Calculations on a tellurium-for-selenium substitution (site 2 of 2) in W3ReS4Se4 (space group Pmm2) (1-in-8 replacement) with BEEF-vdW yield a density of states within about 0.4 eV of the Fermi level of 0.223 states/eV per atom, a spin polarisation near the Fermi level of 4.85 %, a net spin moment of the cell of 0.574 μB and a largest spin moment on one atom of 0.229 μB. With PBEsol, we obtain for a neutral H interstitial in Ti3CrN4 (space group Pmmm) (32-atom cell) a density of states within about 0.4 eV of the Fermi level of 0.447 states/eV per atom, a spin polarisation near the Fermi level of 7.63 % and a largest spin moment on one atom of 1.966 μB. With AM05, we obtain for Co substituting for Pt in A15 V3Pt (space group Pm-3n) (1 in 8) a density of states within about 0.4 eV of the Fermi level of 1.260 states/eV per atom. With PBEsol, we obtain for a neutral scandium antisite on the silicon site in Sc6Si2Te3Se (space group P-1) (36 atoms per supercell) a density of states within about 0.4 eV of the Fermi level of 0.534 states/eV per atom. With r2SCAN+SOC, we obtain for a silicon-for-germanium substitution (5-fold site) in Ni2ZrGe2 (space group P4/nmm) (1-in-16 replacement) a density of states within about 0.4 eV of the Fermi level of 0.498 states/eV per atom. With HSE06, we obtain for ZrMoSeTe3 (space group P3m1) a density of states within about 0.4 eV of the Fermi level of 0.203 states/eV per atom. With HSE12s, we obtain for an antimony-for-selenium substitution (site 2 of 3) in TiMo3S5Se3 (space group Cm) (1-in-6 replacement) a density of states within about 0.4 eV of the Fermi level of 0.374 states/eV per atom. With r2SCAN+SOC, we obtain for SrRuIr2Ga4 (space group R-3m) a density of states within about 0.4 eV of the Fermi level of 0.365 states/eV per atom. With r2SCAN+SOC, we obtain for Hf4NiSn (space group P4/mcc) a density of states within about 0.4 eV of the Fermi level of 0.969 states/eV per atom. Calculations on Mg2Pd (space group I41/amd) with optB88-vdW yield a density of states within about 0.4 eV of the Fermi level of 0.377 states/eV per atom. Calculations on In substituting for Si in LaZnSi (space group P63/mmc) (1 in 12) with r2SCAN yield a density of states within about 0.4 eV of the Fermi level of 0.588 states/eV per atom. Calculations on a neutral germanium antisite on the manganese site (site 2 of 3) in Mn5Co6Ge (space group Immm) (24 atoms per supercell) with HSE06 yield a density of states within about 0.4 eV of the Fermi level of 0.288 states/eV per atom, a spin polarisation near the Fermi level of -7.60 %, a net spin moment of the cell of 50.39 μB and a largest spin moment on one atom of 3.644 μB. Calculations on a neutral silicon monovacancy in Zr2CoSi (space group Pmc21) (32 atoms per supercell) with HSE06 yield a density of states within about 0.4 eV of the Fermi level of 0.608 states/eV per atom. Calculations on a tin-for-cobalt substitution in delafossite PtCoO2 (1-in-7 replacement) with r2SCAN yield a density of states within about 0.4 eV of the Fermi level of 0.353 states/eV per atom. With HSEsol, we obtain for a neutral platinum monovacancy (next to 6 Al, 2 Pt, 2 Ta and 2 Ti) in TiTaPt2Al4 (space group Pmm2) (32 atoms per supercell) a density of states within about 0.4 eV of the Fermi level of 0.471 states/eV per atom. Calculations on a neutral aluminum antisite on the ruthenium site (next to 6 Al and 2 Ti) in TiRu6Al5 (space group I4/mmm) (24 atoms per supercell) with r2SCAN (remark: doubtful) yield a density of states within about 0.4 eV of the Fermi level of 0.473 states/eV per atom.